Q: What does r²SCAN+rVV10 give for ThLi2Sb2 [P-3m1]?
A: The conduction-band effective mass parallel to the ab plane is 0.44 mₑ and the electron mass parallel to the c-axis is 0.62 mₑ.

Task: estimate the r²SCAN result for Hg3Cs2F8 [C2/m].
Answer: cesium 5p occupation number per atom 6.0, occupied Cs 5p band centre relative to the VBM -5.48 eV, mercury 5d occupation number per atom 9.9, occupied Hg 5d band centre relative to the VBM -3.83 eV, fluorine 2p occupation number per atom 5.7 and occupied F 2p band centre relative to the VBM -2.20 eV

Task: estimate the r²SCAN+rVV10 result for CrRb2Se3 [Cmcm].
Answer: magnetic moment per atom 0.33 μ_B/atom

Q: What does r²SCAN+rVV10 give for BaRhBiSb [Cmcm]?
A: The Fermi-level density of states g(EF) in the presence of SOC is 0.53 per eV per atom.

Task: estimate the r²SCAN+rVV10 result for CrCuRb2Se4 [Fddd].
Answer: magnetization 0.051 T and spin polarization P at the Fermi energy 100 %

Task: estimate the r²SCAN+rVV10 result for ReKH2Cl8 [P-1].
Answer: potassium 3p occupation number per atom 6.0, occupied K 3p band centre relative to the VBM -12.62 eV, rhenium 5d occupation number per atom 4.8, occupied Re 5d band centre relative to the VBM -3.77 eV, hydrogen 1s occupation number per atom 0.4 and occupied H 1s band centre relative to the VBM -5.99 eV

Q: What does HSE give for CrCo3La4O12 [P-1]?
A: The max. abs. magnetic moment per Cr atom (within atomic spheres) is 2.40 μ_B.

Task: estimate the r²SCAN+rVV10 shifted to the HSE06 gap result for C9H16O [P31].
Answer: zero-frequency electronic refractive index 1.61, electronic dielectric constant 2.58, refractive index at a wavelength of 589 nm 1.62, long-wavelength Δn 0.010, birefringence at 589 nm 0.011 and Abbe number (νd) 69

Task: estimate the r²SCAN shifted to the HSE06 gap result for MoZnSr2N4 [Pmmn].
Answer: a-axis refractive index at 589 nm 2.53, refractive index along the b axis at 589 nm 2.70 and refractive index along the c axis at 589 nm 2.49

Task: estimate the r²SCAN result for Ag8Rh [I4/mmm].
Answer: absorption cross section per unit volume of a small sphere in water from 400 to 700 nm 24 μm²/μm³ and absorption cross section per unit volume of a small sphere in water from 700 to 1350 nm 4.0 μm²/μm³

Task: estimate the r²SCAN result for LiV4Ru5 [P4/mmm].
Answer: average Bader volume per Li atom 2.8 Å³, average Bader volume per V atom 9.2 Å³ and average Bader volume per Ru atom 18.4 Å³

Q: What does r²SCAN give for IrRh3 [I4/mmm]?
A: The ρλ along the worst axis is 4.61 ×10⁻¹⁶ Ω m².

Task: estimate the r²SCAN result for Ir12NiMn3 [P4/mmm].
Answer: average partial charge on manganese by Bader partitioning 1.03 e, average partial charge on nickel by Bader partitioning 0.43 e and average partial charge on iridium by Bader partitioning -0.29 e

Q: What does r²SCAN give for Ba8IrAu2Zn [P2/m]?
A: The bulk elastic modulus is 18 GPa.

Q: What does r²SCAN+rVV10 give for HfRb2CsBr8 [P2/m]?
A: The interband ε2 at 0.5 eV is 0.00, the interband ε2 at 0.75 eV is 0.00, the interband ε2 at 1 eV is 0.00, the interband ε2 at 1.25 eV is 0.00, the interband ε2 at 1.5 eV is 0.01 and the interband ε2 at 2 eV is 0.01.

Task: estimate the r²SCAN result for AlPtPdNb [P4mm].
Answer: electric field gradient (EFG) Vzz at niobium nuclei -1.46 ×10²¹ V/m², η of the EFG at Nb 0.00, magnitude of the Nb quadrupole coupling constant 11.3 MHz, highest zero-field quadrupole resonance frequency of the Nb nuclei 1.89 MHz, electric field gradient (EFG) Vzz at palladium nuclei 2.51 ×10²¹ V/m² and η of the EFG at Pd 0.00